Calculated properties

Formula, Space group, Method, Enthalpy of formation [eV per atom]
Ag3BiSe4, "P21/c, No. 14", r2SCAN+rVV10, -0.17